| crystal | symmetry | case | functional | remark | highest-frequency Γ mode without LO–TO splitting [1/cm] |
|---|---|---|---|---|---|
| C$_4$H$_6$I$_2$N$_2$Zn | Cmcm | pressure: 8 GPa | HSE06+D3(BJ) | without LO-TO splitting | 3322 |
| Ir$_3$Pd$_5$ | P4/mmm | - | SevenNet-l3i5 (machine-learned potential) | without LO-TO splitting | 194 |
| Na$_4$CdAs$_2$ | R$\bar{3}$m | - | DFT-PBEsol | without LO-TO splitting | 260 |
| MnFe$_3$Pt | I4mm | - | PET-OMat-S (machine-learned potential) | without LO-TO splitting | 270 |
| LaMgPS | R$\bar{3}$m | - | DFT (r2SCAN) | without LO-TO splitting | 338 |
| MnCo2Fe9 | P4/mmm | - | MEAM (force field) | without LO-TO splitting | 253 |
| CaAuGa$_6$ | P4/mmm | - | MACE-MPA-0 (machine-learned potential) | without LO-TO splitting | 219 |
| U$_2$Ru$_3$Al | P6$_3$/mmc | - | DFT (r2SCAN) | without LO-TO splitting | 432 |
| ordered InP$_{0.4}$As$_{0.6}$ | I$\bar{4}$m2 | - | GFN1-xTB (tight binding) | without LO-TO splitting | 341 |
| In$_7$PAs$_4$Sb$_2$ | R3m | - | BEEF-vdW | without LO-TO splitting | 282 |
| Cu$_5$S | C2/m | - | DFT (r2SCAN) | without LO-TO splitting | 233 |
| SrPd2In | Pmma | - | SevenNet-l3i5 (machine-learned potential) | doubtful: it relaxed to a cell whose proportions differ from the given one's by over 8%; without LO-TO splitting | 180 |
| YCu$_3$B$_2$ | P6/mmm | - | vdW-DF2 | without LO-TO splitting | 376 |
| VFeGaC | P-3m1 | - | DFT-PBEsol | without LO-TO splitting | 736 |
| MgTaCo$_6$ | P4/mmm | - | EAM (force field) | without LO-TO splitting | 421 |
| TaV6 | I4/mmm | - | DFT-PBEsol | without LO-TO splitting | 275 |